{"compound": "aqueous [Zn(C6H6NO6)(H2O)2]⁻", "system": "distorted octahedral, singlet, ligand bound by 1 amine N and 3 carboxyl O; ligand, in any protonation state: nitrilotriacetate", "method": "ωB97M-V/SMD//B3LYP-D4 with no outer waters", "IAO partial charge of Zn [e]": 1.55, "intrinsic atomic orbital charge on the nitrilotriacetate ligand [e]": -2.67, "mean IAO fragment charge per aquo ligand [e]": 0.06, "most positive H atomic charge (IAO) [e]": 0.435}